Calculated properties

Ca2Co (I4/mmm) / r2SCAN (remark: With all its spins parallel, the crystal lies 106 meV per spin above this order in r2SCAN, which is far more than in the model. So its spins don't follow the model, and none of these values can be relied on) / Curie Weiss temperature: 165 K / fastest magnon speed: 100 km/s
Y2Fe2CP2 (C2/m) / r2SCAN (remark: The state that began with all its spins parallel has moments of quite other sizes, and lies 76 meV per spin above this order in r2SCAN, which is far less than in the model. So its spins don't follow the model, and none of these values can be relied on) / Curie Weiss temperature: -395 K
VWCoIr (Pmmm) / r2SCAN / Curie Weiss temperature: -120 K
Sc2ZrSn (P4/mmm) / r2SCAN / Curie Weiss temperature: 244 K
Mn3C (Cmcm) / r2SCAN / Curie Weiss temperature: -173 K
CsCl-type CoAl / r2SCAN (remark: The state that began with all its spins parallel has moments of quite other sizes, and lies 21 meV per spin above this order in r2SCAN, which is far less than in the model. So its spins don't follow the model, and none of these values can be relied on) / Curie Weiss temperature: -242 K
La12Co6Te (Im-3) / r2SCAN / Curie Weiss temperature: 124 K
EuB6 (Pm-3m) / r²SCAN+U / Curie Weiss temperature: 12 K; vs expt.: Curie-Weiss temperature = 15 K (magnetic susceptibility)
LiBa3Ru2O9 (Cmcm) / r2SCAN / Curie Weiss temperature: -33 K / fastest magnon speed: 23 km/s
V6FeNi (Pm-3) / r2SCAN (remark: With all its spins parallel, the crystal lies 8.9 meV per spin above this order in r2SCAN, which is far more than in the model. So its spins don't follow the model, and none of these values can be relied on) / Curie Weiss temperature: 97 K
ZrFeRhSi2 (I-4m2) / r2SCAN (remark: The state that began with all its spins parallel has lost its moments, and lies 14 meV per spin above this order in r2SCAN, which is far less than parallel spins do in the model. So its spins don't follow the model, and none of these values can be relied on) / Curie Weiss temperature: -570 K
FeOF (Pmmn) / r2SCAN / Curie Weiss temperature: -708 K
MnSbTe (P2_1/c) / r2SCAN / Curie Weiss temperature: 344 K
YCoSi (P4/nmm) / r2SCAN / Curie Weiss temperature: -134 K
TiCuIn (P6_3/mmc) / r2SCAN / Curie Weiss temperature: 8.3 K
Hf2V3Ga (R-3m) / r2SCAN / Curie Weiss temperature: -171 K
Mn3Co (P4/mmm) / r2SCAN / Curie Weiss temperature: -1410 K
Eu2BN2I (P2_1/m) / r²SCAN+U / Curie Weiss temperature: 17 K
ScCo2RhC (P4/mmm) / r2SCAN (remark: With all its spins parallel, the crystal lies 39 meV per spin above this order in r2SCAN, which is far more than in the model. So its spins don't follow the model, and none of these values can be relied on) / Curie Weiss temperature: 338 K
MgPt2RhO6 (Cmmm) / r2SCAN / Curie Weiss temperature: 18 K
InRuO4 (P2/c) / r2SCAN / Curie Weiss temperature: -411 K
CaMn2ZrO6 (R3) / r2SCAN / Curie Weiss temperature: 168 K
Ti3Mn3GeSi2 (P-62m) / r2SCAN / Curie Weiss temperature: 502 K
Ra2VS4 (P2_1/m) / r2SCAN / Curie Weiss temperature: 0.56 K